We ran transition-state theory with Eckart tunneling on PBE0-D3(BJ)//ωB97X-D3(BJ) on Ir(acac) + NH₃ → IrH(acac)(NH₂) (oxidative addition, gas phase) (acac: acetylacetonate) (remark: the same calculation in ωB97M-V missed its lab check on rates; in ωB97M-V at 300 °C it's limited by collisions, so only an upper bound; overstated, as the saddle lies below the reactants; may be far slower at low pressure) and found that its log10 of the rate constant in cm³ molecule⁻¹ s⁻¹ (100 °C, high-pressure limit) is -9.3, its log10 of the rate constant in cm³ molecule⁻¹ s⁻¹ (200 °C, high-pressure limit) is -9.2, its log10 of the rate constant in cm³ molecule⁻¹ s⁻¹ (300 °C, high-pressure limit) is -9.2 and its log10 of the rate constant in cm³ molecule⁻¹ s⁻¹ (400 °C, high-pressure limit) is -9.1. We ran r2SCAN on Rh (Fm3̄m) (under uniaxial compression along [100], all other stress components relaxed) (remark: past the first instability in r2SCAN) and found that its lowest phonon frequency (over a small supercell's wavevectors without the translations, negative if imaginary, at 12% compressive strain) is -2.39 THz. When the gas-phase reaction GeH2(NMe2)2 → GeH2(NMe2) + NMe2 is calculated with a collision-limit estimate on CCSD(T)//PBE0-D3(BJ) (remark: not checked against measurements), the log10 of an upper bound on the high-pressure rate constant in s⁻¹ (200 °C) is -13.2, the log10 of an upper bound on the high-pressure rate constant in s⁻¹ (300 °C) is -7.4 and the log10 of an upper bound on the high-pressure rate constant in s⁻¹ (400 °C) is -3.3. We ran HSE06 on r2SCAN geometries on In2O3 (Ia-3) with F on 4.17% of the O sites (1.9×10²¹ cm⁻³) (periodic array of neutral dopants, at the undoped r2SCAN lattice, no spin-orbit coupling) (remark: not checked against measurements) and found that its band velocity relative to the undoped band's (corrected for the array's band folding, at the Fermi surface) is 1.02, its spectral weight kept by the unfolded band (at the Fermi surface) is 98 %, its share of the band on F (at the Fermi surface) is 1.0 % and its share of the band on the replaced atom before doping (at the Fermi surface) is 2.0 %.